Computed values

B2GP-PLYP-D3(BJ)//ωB97X-D3(BJ) run on gaseous MoCp2, name: bis(cyclopentadienyl)molybdenum (remark: this method's mean absolute error is over its lab check's limit) finished: adiabatic ionization energy = 5.90 eV
CCSD(T)//ωB97X-D3(BJ) run on gaseous CF3, name: trifluoromethyl radical finished: adiabatic ionization energy = 9.04 eV, adiabatic electron affinity = 1.77 eV
PBE0-D3(BJ)//ωB97X-D3(BJ) run on gaseous CrI3, name: chromium triiodide (remark: not checked against measurements) finished: adiabatic ionization energy (the cation is rearranged) = 8.89 eV, adiabatic electron affinity = 3.91 eV
ωB97M-V//ωB97X-D3(BJ) run on gaseous RuO2(OH), name: hydroxodioxoruthenium (remark: not checked against measurements) finished: adiabatic ionization energy = 10.14 eV, vertical electron affinity = 2.53 eV, adiabatic electron affinity = 2.93 eV, anion vertical detachment energy = 3.17 eV
B2GP-PLYP-D3(BJ)//ωB97X-D3(BJ) run on gaseous TiHCl2, name: dichlorohydridotitanium (remark: not checked against measurements; a ground state's spin is unsure) finished: adiabatic ionization energy = 8.57 eV
ωB97M-V//ωB97X-D3(BJ) run on gaseous MoO2Cl(OMe2), name: chloro(dimethyl ether)dioxomolybdenum (remark: not checked against measurements) finished: adiabatic ionization energy = 7.32 eV
PBE0-D3(BJ)//ωB97X-D3(BJ) run on gaseous TiBr2, name: titanium dibromide (remark: not checked against measurements) finished: adiabatic ionization energy = 7.97 eV, vertical electron affinity = 1.15 eV
B2GP-PLYP-D3(BJ)//ωB97X-D3(BJ) run on gaseous MoCl2Br3, name: tribromodichloromolybdenum (remark: not checked against measurements; a ground state's spin is unsure) finished: adiabatic ionization energy = 8.54 eV
ωB97M-V//ωB97X-D3(BJ) run on gaseous BMe(StBu), name: (tert-butanethiolato)(methyl)boron (remark: not checked against measurements) finished: adiabatic ionization energy = 5.87 eV
r2SCAN-D4//ωB97X-D3(BJ) run on gaseous CCl4, name: carbon tetrachloride (remark: not checked against measurements) finished: adiabatic ionization energy (the cation is in loosely held pieces) = 10.59 eV, adiabatic electron affinity (the anion is much stretched) = 1.36 eV, anion vertical detachment energy (the anion is much stretched) = 2.83 eV
CCSD(T)//ωB97X-D3(BJ) run on gaseous AlHBr, name: bromohydridoaluminium finished: adiabatic ionization energy = 7.30 eV
ωB97M-V//ωB97X-D3(BJ) run on gaseous MoCl5(AsH3), name: (arsine)pentachloromolybdenum (remark: not checked against measurements) finished: adiabatic ionization energy (the cation is in loosely held pieces) = 7.93 eV, vertical electron affinity = 3.75 eV
ωB97M-V//ωB97X-D3(BJ) run on gaseous (CH3)2NCH2CH2 (remark: not checked against measurements) finished: adiabatic ionization energy (the cation is rearranged) = 4.66 eV
ωB97M-V//ωB97X-D3(BJ) run on gaseous Si(iBu)Cl, name: chloro(isobutyl)silicon (remark: not checked against measurements) finished: adiabatic ionization energy = 8.11 eV
B2GP-PLYP-D3(BJ)//ωB97X-D3(BJ) run on gaseous PH2F, name: fluorophosphine (remark: not checked against measurements) finished: adiabatic ionization energy = 9.85 eV
ωB97M-V//ωB97X-D3(BJ) run on gaseous Ni(CO)3(NCMe), name: (acetonitrile)tricarbonylnickel (remark: not checked against measurements; far from the other functionals; the double hybrid and the other functionals disagree) finished: adiabatic ionization energy = 6.47 eV
r2SCAN-D4//ωB97X-D3(BJ) run on gaseous BHI2, name: diiodoborane (remark: not checked against measurements) finished: adiabatic ionization energy (the cation is rearranged) = 9.26 eV, vertical electron affinity = 0.81 eV, adiabatic electron affinity = 1.16 eV, anion vertical detachment energy = 1.83 eV
B2GP-PLYP-D3(BJ)//ωB97X-D3(BJ) run on gaseous BH2(NHMe), name: (methylamino)borane (remark: not checked against measurements) finished: adiabatic ionization energy = 9.73 eV
r2SCAN-D4//ωB97X-D3(BJ) run on gaseous HfF3(NMe2), name: (dimethylamido)trifluorohafnium (remark: not checked against measurements; a structure keeps a stray imaginary mode) finished: adiabatic ionization energy = 8.34 eV
B2GP-PLYP-D3(BJ)//ωB97X-D3(BJ) run on gaseous Zr(OH)2, name: dihydroxozirconium (remark: not checked against measurements; a ground state's spin is unsure) finished: adiabatic ionization energy = 6.12 eV, adiabatic electron affinity = 0.59 eV
ωB97M-V//ωB97X-D3(BJ) run on gaseous CuMe2, name: dimethylcopper (remark: not checked against measurements) finished: adiabatic ionization energy (the cation is rearranged) = 6.33 eV
ωB97M-V//ωB97X-D3(BJ) run on gaseous InBr2(PMe3), name: dibromo(trimethylphosphine)indium (remark: not checked against measurements) finished: adiabatic ionization energy = 6.22 eV
ωB97M-V//ωB97X-D3(BJ) run on gaseous IrCl2Br2, name: dibromodichloroiridium (remark: not checked against measurements; a ground state's spin is unsure) finished: adiabatic ionization energy = 9.17 eV, adiabatic electron affinity = 4.68 eV
PBE0-D3(BJ)//ωB97X-D3(BJ) run on gaseous PtBr2, name: platinum dibromide (remark: not checked against measurements; a ground state's spin is unsure) finished: adiabatic ionization energy = 10.02 eV